Simulation summary

r2SCAN run on IrPt7 [Fm-3m, no. 225], neutral platinum-site vacancy (next to 12 Pt), 32-atom cell finished: density of states within about 0.4 eV of the Fermi level = 1.409 states/eV per atom
LDA run on ordered PbS0.875Se0.125 [Cmmm, no. 65], neutral selenium antisite on the sulfur site (site 3 of 3), 32-atom cell, from the pure elements (remark: doubtful: it includes the strain energy of another functional's geometry) finished: formation energy = 0.2 eV
PBEsol run on enargite-type Cu3SbS4, rhodium incorporated on the copper sublattice (site 2 of 2), 1 in 12 finished: density of states within about 0.4 eV of the Fermi level = 0.409 states/eV per atom
PBEsol run on YRhPtSi2 [P4/nmm, no. 129], neutral platinum antisite on the yttrium site, 40-atom cell finished: density of states within about 0.4 eV of the Fermi level = 0.358 states/eV per atom
r2SCAN+rVV10 run on AgSeO3 [P21/m], sheet, 2 layers finished: calculated band gap = 0.0 eV
LDA run on W2MoReS8 [Imm2, no. 44], neutral rhenium antisite on the tungsten site, 24-atom cell (remark: doubtful: the cells may differ in a second way, such as a distortion that only some of them made, so their differences needn't come from the stated change) finished: density of states within about 0.4 eV of the Fermi level = 0.403 states/eV per atom
r2SCAN+SOC run on Ir2ZnGa [Fm-3m], neutral Ga vacancy, 32-atom cell, from the pure elements (remark: doubtful) finished: formation energy = 3.4 eV
r2SCAN+rVV10 run on Ta4W4Mo3 [C2/m, no. 12] finished: density of states within about 0.4 eV of the Fermi level = 0.518 states/eV per atom
r2SCAN run on Cr2O3(010) surface [Immm, no. 71], 3.9 Å film (remark: not the ground state) finished: mean distance to the nearest neighbour = 1.928 Å, distance between the film's outermost nuclei = 2.184 Å, shortest distance between two atoms = 1.899 Å
r2SCAN run on Ca2SnSe4 [Cmmm, no. 65], neutral selenium antisite on the tin site, 28-atom cell finished: mean outward shift of the defect site's first shell of neighbours = -0.036 Å, largest shift of a host atom = 0.051 Å
r2SCAN run on Sr2Pd6BSi [C2/m, no. 12], neutral interstitial hydrogen, 30-atom cell, from the pure elements finished: formation energy = 0.1 eV
HSE06 run on Ba3Fe2O5Te [P4/mmm, no. 123], neutral oxygen-site vacancy (site 1 of 2), 33-atom cell (remark: not the ground state) finished: net spin moment of the cell = 27.98 μB, largest spin moment on one atom = 4.047 μB
HSE06 run on AgLiCdSiSe3S [P1, no. 1] finished: calculated band gap = 2.2 eV
r2SCAN+SOC run on TiNbSi [P31m, no. 157], magnesium incorporated on the titanium sublattice, 1 in 9 finished: density of states within about 0.4 eV of the Fermi level = 0.531 states/eV per atom
PBEsol run on Ti2PtSi2 [P4/mbm, no. 127] finished: density of states within about 0.4 eV of the Fermi level = 0.602 states/eV per atom
r2SCAN-L run on Pt4NiCuAl9 [P1, no. 1] finished: density of states within about 0.4 eV of the Fermi level = 0.469 states/eV per atom